W3SeO12 (space group Pmm2) was studied in PBE, where its enthalpy of formation equals -1.61 eV atom⁻¹.
YScSi2O7 (space group C2/c) (C2 order with 33% unlike pairs) was studied in SCAN (remark: doubtful: it includes the strain energy of another functional's geometry), where its enthalpy of formation equals -3.54 eV atom⁻¹.
Within PBEsol, Pb3BiRb2 (space group R-3m) is found to have an enthalpy of formation of -0.23 eV atom⁻¹.
Co2NiSi3 (space group P-3m1) was studied in TPSS (remark: doubtful: it includes the strain energy of another functional's geometry), where its enthalpy of formation equals -0.46 eV atom⁻¹.
TaPbGe2 (space group Pmm2) was studied in AM05, where its enthalpy of formation equals 0.72 eV atom⁻¹.
HfTi2CN2 (space group C2/c) was studied in PET-MAD-S 1.6 (machine-learned potential), where its enthalpy of formation equals -1.71 eV atom⁻¹.
NbTa2P3 (space group Amm2) was studied in SevenNet-0 (machine-learned potential), where its enthalpy of formation equals -0.91 eV atom⁻¹.
PbCsI2Br (space group Pmmm) (Pmmm initial structure) was studied in r2SCAN (remark: doubtful: it includes the strain energy of another functional's geometry), where its enthalpy of formation equals -1.37 eV atom⁻¹.
Within PET-MAD-S 1.6 (machine-learned potential), CdSn2Te3 (space group P-3m1) is found to have an enthalpy of formation of -0.33 eV atom⁻¹.
Within r2SCAN, Zn2NiSc (space group Fm-3m) (remark: doubtful: it includes the strain energy of another functional's geometry) is found to have an enthalpy of formation of -0.32 eV atom⁻¹.
silver indium diselenide (space group I4/mcm) was studied in PET-OMAD-S (machine-learned potential), where its enthalpy of formation equals -0.17 eV atom⁻¹. In the lab, AgInSe2 (I-42d) shows a formation enthalpy of -241.8 kJ/mol, or -0.6265 eV/atom.
ordered Sc0.5In0.5N (space group I41/amd) was studied in MACE-MPA-0 (machine-learned potential), where its enthalpy of formation equals -0.82 eV atom⁻¹.
ordered SnZr0.5Ti0.5O3 (space group P4mm) was studied in WC (remark: doubtful: it includes the strain energy of another functional's geometry), where its enthalpy of formation equals -2.41 eV atom⁻¹.
Within r2SCAN, Au4N3Br3 (space group C2) is found to have an enthalpy of formation of 0.85 eV atom⁻¹.
ordered KTa0.5Nb0.5O3 (space group Fm-3m) was studied in SevenNet-0+D3(BJ) (machine-learned potential), where its enthalpy of formation equals -2.65 eV atom⁻¹.
Ti3Si3N8 (space group P-6) was studied in PET-OMAD-S+D3(BJ) (machine-learned potential), where its enthalpy of formation equals -1.29 eV atom⁻¹.
Within MACE-MPA-0 (machine-learned potential), ordered Hg0.5Mg0.5S (space group P3m1) is found to have an enthalpy of formation of -0.77 eV atom⁻¹.
Within LDA, ordered InGa0.5Al0.5Se3 (space group Cm) (remark: doubtful: it includes the strain energy of another functional's geometry) is found to have an enthalpy of formation of -0.55 eV atom⁻¹.
ReMoS4 (space group P-3m1) was studied in PET-MAD-S 1.6 (machine-learned potential) (remark: doubtful: it includes the strain energy of another functional's geometry), where its enthalpy of formation equals -0.67 eV atom⁻¹.
W3MoSe4Te4 (space group P3m1) was studied in rSCAN (remark: doubtful: it includes the strain energy of another functional's geometry), where its enthalpy of formation equals -0.38 eV atom⁻¹.
Within SevenNet-0 (machine-learned potential), Co3NiPt (space group P3m1) is found to have an enthalpy of formation of 0.18 eV atom⁻¹.
SnCSi14 (space group P-42m) was studied in PET-OMat-S (machine-learned potential), where its enthalpy of formation equals 0.11 eV atom⁻¹.
Within LDA, Li2TaVO6 (space group C2/m) is found to have an enthalpy of formation of -2.76 eV atom⁻¹.
tetragonal La2CoO4 (space group I4/mmm) was studied in PBE (remark: doubtful: it includes the strain energy of another functional's geometry), where its enthalpy of formation equals -2.67 eV atom⁻¹.